| Formula | Space group | Method | ΔHf [eV per atom] |
|---|---|---|---|
| B2 Pb1 Te4 | I422 | PET-OMat-S (machine-learned potential) | 0.13 |